DFT results

At the DFT-PBEsol level, the (001) surface plane of rubidium silver sulfide RbAgS3 in #15 (thickness t = 3.5 Å) shows an ionization energy of 4.95 eV.

At the DFT-r2SCAN level, the (100) surface plane of potassium sodium vanadium selenide KNa2VSe4 in #121 (thickness t = 3.7 Å) shows an ionization energy of 5.60 eV.

According to rev-vdW-DF2, an isolated sheet of Sb1 Sc1 Se3 in #160 (1 ML) (remark: doubtful) has an ionization energy of 6.44 eV.

According to optB86b-vdW, the (11-20) surface plane of Cl2 I1 Na1 in #194 (thickness t = 10.9 Å) has an ionization energy of 5.95 eV.

At the DFT-HSE06 level, a (001)-oriented film of cadmium hafnium fluoride CdHfF6 (thickness ~8 Å, H replacing the outermost F atoms) shows an ionization energy of 7.93 eV.

At the HISS level, the (010) surface plane of Ag2 Ge1 Hg1 S1 Se3 in #8 (thickness t = 8.3 Å) shows an ionization energy of 6.78 eV.

According to MS1, the (11-20) surface plane of sodium lithium lanthanum phosphide NaLi2LaP2 in #164 (thickness t = 10.7 Å) has an ionization energy of 3.86 eV.

At the r2SCAN+D3(BJ)-ATM level, the (10-10) surface plane of calcium tin oxide Ca6Sn2O in #164 (thickness t = 11.9 Å) shows an ionization energy of 3.60 eV.

According to DFT-HSE06, the (100) surface plane of lanthanum thallium telluride LaTl5Te4 in #12 (thickness t = 9.9 Å) has an ionization energy of 4.30 eV.

According to AM05, the (110) surface plane of BaCrO4 (barium chromate) in #141 (thickness t = 8.3 Å) has an ionization energy of 6.41 eV.

According to HISS, the (010) surface plane of Ca1 Cl1 Cs2 I3 in #71 (thickness t = 12.1 Å) has an ionization energy of 6.60 eV.

At the SOGGA level, the (100) surface of NaMg2AlSe4 in I-42m (15.7 Å film) shows an ionization energy of 5.52 eV.

At the DFT-HSE06 level, the (11-20) surface plane of Pb2 S1 Te1 in #160 (thickness t = 8.5 Å) shows an ionization energy of 5.06 eV.

According to DFT-HSE06, the (11-20) surface plane of As1 I1 Ra2 in #166 (thickness t = 4.9 Å) has an ionization energy of 3.31 eV.

At the DFT-PBEsol level, a neutral Se vacancy in a sheet of Ca1 Mg1 P2 Se6 (calculated in a cell of 30 atoms) (remark: doubtful) shows an ionization energy of 6.22 eV.

According to DFT-r2SCAN, the (010) surface of Ga2AlNAs2 in Cm (3.7 Å film) has an ionization energy of 5.80 eV.

According to DFT (LDA), the (11-20) surface of Hf2PtNiSi2 in R3m (4.2 Å film) has an ionization energy of 4.23 eV.

At the DFT-HSE06 level, the (100) surface of TlCuBiCl6 in C2 (10.4 Å film) shows an ionization energy of 7.65 eV.

At the DFT-PBEsol level, the (010) surface plane of Al3 Ga1 P2 Sb2 in #8 (thickness t = 4.1 Å) shows an ionization energy of 5.42 eV.

At the AM05 level, the (010) surface plane of Cd3 S3 Te2 Zn2 in #8 (thickness t = 8.3 Å) shows an ionization energy of 5.59 eV.

According to TM, an isolated sheet of Pt1 S1 Se1 in #6 (1 ML) has an ionization energy of 5.92 eV.

At the mBEEF level, the (100) surface plane of Al6 As1 Sb5 in #5 (thickness t = 12.9 Å) shows an ionization energy of 5.39 eV.

At the DFT-r2SCAN level, the (001) surface plane of Cd1 Ga2 Ge1 O6 in #15 (thickness t = 7.9 Å) shows an ionization energy of 6.89 eV.

According to DFT-r2SCAN, the (10-11) surface plane of sodium thorium arsenide Na2ThAs2 in #164 (thickness t = 10.3 Å) has an ionization energy of 4.56 eV.